{"formula": "C38-type manganese aluminum germanide(100) slab", "case": "3.8 Å film", "xc": "DFT-r2SCAN", "net magnetization [Bohr magnetons per atom]": 1.26}